We ran r2SCAN+D4 on the neutral aluminum vacancy in ordered In0.25Ga0.5Al0.25Sb (P-42m, tetragonal) (vs. pure elements, 32 atoms/cell) and found that its defect formation enthalpy ΔHf is 2.62 eV.
We ran HSE06 on a neutral Hf vacancy (site 3 of 3) in Hf3TaNb3C7 (Cm) (42-atom cell, from the pure elements) (remark: doubtful: it includes the strain energy of another functional's geometry) and found that its defect formation enthalpy ΔHf is 6.99 eV.
When the neutral germanium vacancy (7-fold site) in Ru3Ge7 (Im-3m, cubic) (supercell size: 40 atoms, chemical potential limit: Ge-rich) is calculated with PET-MAD-S 1.6 (machine-learned potential), the defect formation enthalpy ΔHf is 1.81 eV.
We ran r²SCAN on the neutral hafnium vacancy in HfZr2MoC4 (R3m, rhombohedral) (vs. pure elements, 32 atoms/cell) and found that its defect formation enthalpy ΔHf is 8.01 eV.
When the neutral strontium vacancy in SrCa3Pt (Pm-3m, cubic) (vs. pure elements, 40 atoms/cell) is calculated with GGA-PBEsol, the defect formation enthalpy ΔHf is 0.91 eV.
We ran PET-MAD-S 1.6 (machine-learned potential) on the neutral platinum vacancy (site 1 of 4) in Pt2Cu3 (Pm, monoclinic) (supercell size: 30 atoms, chemical potential limit: Cu-rich) and found that its defect formation enthalpy ΔHf is 1.35 eV.
When neutral arsenic on the antimony site in In3As2Sb (P6_3mc, hexagonal) (vs. pure elements, 36 atoms/cell) is calculated with PET-OMat-S (machine-learned potential), the defect formation enthalpy ΔHf is -0.34 eV.
When a neutral interstitial oxygen atom in Pd3In2S2 (R-3m, rhombohedral) (vs. pure elements, 28 atoms/cell) is calculated with MACE-MPA-0 (machine-learned potential), the defect formation enthalpy ΔHf is -0.54 eV.
We ran LDA on a neutral Se vacancy (site 3 of 4) in Cd4HgSSe4 (Imm2) (30-atom cell, from the pure elements) (remark: doubtful: it includes the strain energy of another functional's geometry) and found that its defect formation enthalpy ΔHf is 3.25 eV.
When a neutral Te vacancy in Cu2MoTe4 (I-4) (35-atom cell, from the pure elements) is calculated with LDA (remark: doubtful: it includes the strain energy of another functional's geometry), the defect formation enthalpy ΔHf is 2.88 eV.
When the neutral lithium vacancy in LiH2SeI (Pmma, orthorhombic) (vs. pure elements, 40 atoms/cell) is calculated with r²SCAN, the defect formation enthalpy ΔHf is 3.47 eV.
When the neutral tin vacancy in SnGe10Si (P3m1, trigonal) (vs. pure elements, 48 atoms/cell) is calculated with r²SCAN (remark: doubtful), the defect formation enthalpy ΔHf is 1.76 eV.